Simulation summary

[r²SCAN] ZnO, Li_{Zn}-F_{O} associate, charge 0: Bader charge of Zn (mean over 2 atoms 4.0 Å from the defect's centre) = 1.27 e
[r²SCAN] InGaZnO₄ (P2/m, no. 10), Rh_{Ga} defect, Ga and Zn ordered in rows, charge +2, atom: Zn with 5 O at 1.95 to 2.27 Å, 3.4 Å from the defect: Bader charge of Zn (ground state) = 1.35 e, change in the Bader charge of Zn (from the perfect crystal) = 0.02 e